First-principles data

r2SCAN run on SrGa [P-1] finished: unscreened free-electron (Drude) plasma energy = 2.43 eV, lowest bare plasma energy over all polarisations = 2.10 eV, lowest-energy plasmon = 11.27 eV, LSPR quality factor −ε′/ε″ (λ = 633 nm) = 0.04, α_s (opaque sample) = 48 %, luminous transmittance T_lum for a 10 nm thin film = 28 %
r2SCAN run on AuNiLa2 [P21/m, No. 11] finished: unscreened free-electron (Drude) plasma energy = 4.14 eV, lowest bare plasma energy over all polarisations = 3.73 eV, lowest-energy plasmon = 11.95 eV, LSPR quality factor −ε′/ε″ (λ = 633 nm) = 0.23, α_s (opaque sample) = 40 %, luminous transmittance T_lum for a 10 nm thin film = 27 %
r2SCAN run on PtPdSr2 [Fm-3m, No. 225] finished: unscreened free-electron (Drude) plasma energy = 2.05 eV, lowest-energy plasmon = 10.15 eV, LSPR quality factor −ε′/ε″ (λ = 633 nm) = 0.48, α_s (opaque sample) = 42 %, luminous transmittance T_lum for a 10 nm thin film = 32 %, mean ε2 over 800–2500 nm (interband only, no Drude term) = 35
r2SCAN run on Zn6CuPt2 [C2/m, No. 12] finished: unscreened free-electron (Drude) plasma energy = 6.48 eV, lowest bare plasma energy over all polarisations = 5.98 eV, lowest-energy plasmon = 14.92 eV, LSPR quality factor −ε′/ε″ (λ = 633 nm) = 0.59, α_s (opaque sample) = 30 %, luminous transmittance T_lum for a 10 nm thin film = 25 %
r2SCAN run on Cu3La [Pmmn, No. 59] finished: unscreened free-electron (Drude) plasma energy = 3.61 eV, lowest bare plasma energy over all polarisations = 2.31 eV, lowest-energy plasmon = 11.01 eV, LSPR quality factor −ε′/ε″ (λ = 633 nm) = 0.79, α_s (opaque sample) = 35 %, luminous transmittance T_lum for a 10 nm thin film = 36 %
r2SCAN run on ordered RuGa0.2Al0.8 [P4/mmm, No. 123] finished: unscreened free-electron (Drude) plasma energy = 7.48 eV, LSPR quality factor −ε′/ε″ (λ = 633 nm) = 1.3, α_s (opaque sample) = 31 %, luminous transmittance T_lum for a 10 nm thin film = 64 %, mean ε2 over 800–2500 nm (interband only, no Drude term) = 4.3
r2SCAN run on In7AgMg4 [C2/m, No. 12] finished: unscreened free-electron (Drude) plasma energy = 7.16 eV, lowest bare plasma energy over all polarisations = 6.76 eV, lowest-energy plasmon = 11.34 eV, LSPR quality factor −ε′/ε″ (λ = 633 nm) = 1.6, α_s (opaque sample) = 13 %, luminous transmittance T_lum for a 10 nm thin film = 14 %
r2SCAN run on Zn2PtSr [R-3m, No. 166] finished: unscreened free-electron (Drude) plasma energy = 5.34 eV, lowest bare plasma energy over all polarisations = 2.62 eV, lowest-energy plasmon = 4.34 eV, transparency bandwidth above the plasmon resonance = 0.00 eV, LSPR quality factor −ε′/ε″ (λ = 633 nm) = 0.80, α_s (opaque sample) = 38 %
r2SCAN run on ZrP (zirconium monophosphide) [Fm-3m, No. 225] finished: unscreened free-electron (Drude) plasma energy = 6.69 eV, lowest-energy plasmon = 18.87 eV, LSPR quality factor −ε′/ε″ (λ = 633 nm) = 0.07, α_s (opaque sample) = 40 %, luminous transmittance T_lum for a 10 nm thin film = 44 %, mean ε2 over 800–2500 nm (interband only, no Drude term) = 14
r2SCAN run on Fe2VY [P4/mmm, No. 123] finished: unscreened free-electron (Drude) plasma energy = 3.92 eV, lowest bare plasma energy over all polarisations = 3.03 eV, lowest-energy plasmon = 14.15 eV, LSPR quality factor −ε′/ε″ (λ = 633 nm) = 0.15, α_s (opaque sample) = 40 %, luminous transmittance T_lum for a 10 nm thin film = 22 %
r2SCAN run on Ga4Cu2Ti3 [C2/m, No. 12] finished: unscreened free-electron (Drude) plasma energy = 3.14 eV, lowest bare plasma energy over all polarisations = 2.24 eV, lowest-energy plasmon = 15.65 eV, α_s (opaque sample) = 49 %, luminous transmittance T_lum for a 10 nm thin film = 33 %, width of the hyperbolic frequency range = 0.00 eV
r2SCAN run on Ta3ZrN6 [P21/m, No. 11] finished: unscreened free-electron (Drude) plasma energy = 1.89 eV, lowest bare plasma energy over all polarisations = 1.30 eV, lowest-energy plasmon = 16.14 eV, α_s (opaque sample) = 67 %, luminous transmittance T_lum for a 10 nm thin film = 53 %, width of the hyperbolic frequency range = 0.00 eV
r2SCAN run on Ta3InC [Cmcm] finished: unscreened free-electron (Drude) plasma energy = 3.33 eV, lowest bare plasma energy over all polarisations = 3.13 eV, lowest-energy plasmon = 19.84 eV, α_s (opaque sample) = 46 %, luminous transmittance T_lum for a 10 nm thin film = 24 %, width of the hyperbolic frequency range = 0.00 eV
r2SCAN run on L12 Rh3Th finished: unscreened free-electron (Drude) plasma energy = 5.79 eV, lowest-energy plasmon = 2.61 eV, transparency bandwidth above the plasmon resonance = 0.00 eV, LSPR quality factor −ε′/ε″ (λ = 633 nm) = 0.88, α_s (opaque sample) = 37 %, luminous transmittance T_lum for a 10 nm thin film = 38 %
r2SCAN run on LaCF [C2/m, No. 12] finished: unscreened free-electron (Drude) plasma energy = 3.79 eV, lowest bare plasma energy over all polarisations = 0.79 eV, lowest-energy plasmon = 2.54 eV, transparency bandwidth above the plasmon resonance = 0.00 eV, α_s (opaque sample) = 57 %, luminous transmittance T_lum for a 10 nm thin film = 77 %
r2SCAN run on CuY5S4 [C2/m, No. 12] finished: unscreened free-electron (Drude) plasma energy = 2.54 eV, lowest bare plasma energy over all polarisations = 2.21 eV, lowest-energy plasmon = 12.91 eV, LSPR quality factor −ε′/ε″ (λ = 633 nm) = 0.56, α_s (opaque sample) = 46 %, luminous transmittance T_lum for a 10 nm thin film = 53 %
r2SCAN run on GaAuPd4 [Cmmm, No. 65] finished: unscreened free-electron (Drude) plasma energy = 5.05 eV, lowest bare plasma energy over all polarisations = 3.82 eV, LSPR quality factor −ε′/ε″ (λ = 633 nm) = 0.61, α_s (opaque sample) = 34 %, luminous transmittance T_lum for a 10 nm thin film = 30 %, width of the hyperbolic frequency range = 0.00 eV
r2SCAN run on ScY3Si2 [Immm, No. 71] finished: unscreened free-electron (Drude) plasma energy = 2.44 eV, lowest bare plasma energy over all polarisations = 1.73 eV, lowest-energy plasmon = 14.18 eV, α_s (opaque sample) = 53 %, luminous transmittance T_lum for a 10 nm thin film = 29 %, width of the hyperbolic frequency range = 0.00 eV
r2SCAN run on Ga9Rh2 [Pc, No. 7] finished: unscreened free-electron (Drude) plasma energy = 2.98 eV, lowest bare plasma energy over all polarisations = 2.47 eV, lowest-energy plasmon = 14.96 eV, α_s (opaque sample) = 38 %, luminous transmittance T_lum for a 10 nm thin film = 12 %, width of the hyperbolic frequency range = 0.00 eV
r2SCAN run on InPd8Ca3 [R3m, No. 160] finished: unscreened free-electron (Drude) plasma energy = 3.19 eV, lowest bare plasma energy over all polarisations = 2.84 eV, lowest-energy plasmon = 8.94 eV, LSPR quality factor −ε′/ε″ (λ = 633 nm) = 0.51, α_s (opaque sample) = 36 %, luminous transmittance T_lum for a 10 nm thin film = 29 %
r2SCAN run on AlHfIr2 [P4/mmm, No. 123] finished: unscreened free-electron (Drude) plasma energy = 5.14 eV, lowest bare plasma energy over all polarisations = 1.97 eV, lowest-energy plasmon = 18.11 eV, α_s (opaque sample) = 45 %, luminous transmittance T_lum for a 10 nm thin film = 34 %, width of the hyperbolic frequency range = 0.76 eV
r2SCAN run on In9Y2Ca [P4/mmm, No. 123] finished: unscreened free-electron (Drude) plasma energy = 6.09 eV, lowest-energy plasmon = 11.95 eV, LSPR quality factor −ε′/ε″ (λ = 633 nm) = 0.91, α_s (opaque sample) = 25 %, luminous transmittance T_lum for a 10 nm thin film = 18 %, width of the hyperbolic frequency range = 0.00 eV
r2SCAN run on Cu2Sr2Si [C2/c, No. 15] finished: unscreened free-electron (Drude) plasma energy = 1.93 eV, lowest bare plasma energy over all polarisations = 1.41 eV, lowest-energy plasmon = 11.37 eV, LSPR quality factor −ε′/ε″ (λ = 633 nm) = 0.25, α_s (opaque sample) = 44 %, luminous transmittance T_lum for a 10 nm thin film = 35 %
r2SCAN run on Ag3Sb [Pmm2] finished: unscreened free-electron (Drude) plasma energy = 6.27 eV, lowest bare plasma energy over all polarisations = 5.59 eV, lowest-energy plasmon = 10.53 eV, LSPR quality factor −ε′/ε″ (λ = 633 nm) = 0.42, α_s (opaque sample) = 31 %, luminous transmittance T_lum for a 10 nm thin film = 23 %